At the DFT-HSE06 level, the C<sub>i</sub>–P<sub>C</sub> center in 4H-SiC [P6<sub>3</sub>mc] (at the k site of the C sublattice, magnetization 0 μB (charge state +3) and 1 μB (charge state +2), metastable geometry in charge state +3) (remark: it has rearranged away from the named sites; the pair isn't bound at some charges; one vibration describes it poorly; such values missed their lab check) shows a mean number of phonons emitted (Huang–Rhys factor) on relaxing in charge state +3 from the charge +2 geometry of 15, an effective vibrational energy ħΩ of the charge +3 state along the +3/+2 configuration coordinate of 41 meV, a mean number of phonons emitted (Huang–Rhys factor) on relaxing in charge state +2 from the charge +3 geometry of 12 and an effective vibrational energy ħΩ of the charge +2 state along the +3/+2 configuration coordinate of 63 meV.

At the DFT-HSE06 level, interstitial B in alpha-quartz SiO2 [P3221] (net spin 0 μB at charge +3 and 1 μB at charge +2) (remark: one charge is never the lowest (negative U); an unsure charge correction; one vibration describes it poorly; such values missed their lab check) shows a mean number of phonons emitted (Huang–Rhys factor) on relaxing in charge state +3 from the charge +2 geometry of 52, an effective vibrational energy ħΩ of the charge +3 state along the +3/+2 configuration coordinate of 65 meV and an effective vibrational energy ħΩ of the charge +2 state along the +3/+2 configuration coordinate of 46 meV.

At the DD-r²SCAN level, Ni on Y's site in cubic Y2O3 [Ia-3] (on the Y site with 6 O neighbours at a mean 2.28 Å, net spin 2 μB at charge -1 and 1 μB at charge -2, in a metastable form at charge -2) (remark: one vibration describes it poorly; from an extrapolated curve; such values missed their lab check) shows a mean number of phonons emitted (Huang–Rhys factor) on relaxing in charge state -2 from the charge -1 geometry of 83.

According to DFT-HSE06, the H<sub>i</sub>–W<sub>Hf</sub> center in ordered Hf<sub>0.5</sub>Zr<sub>0.5</sub>O<sub>2</sub> [Pc] (total magnetization (μB): 2 for q = +1, 1 for q = 0, metastable minimum for q = +1) (remark: a lower electronic state was found; one vibration describes it poorly; such values missed their lab check) has a mean number of phonons emitted (Huang–Rhys factor) on relaxing in charge state +1 from the charge 0 geometry of 38, an effective vibrational energy ħΩ of the charge +1 state along the +1/0 configuration coordinate of 83 meV and an effective vibrational energy ħΩ of the charge 0 state along the +1/0 configuration coordinate of 88 meV.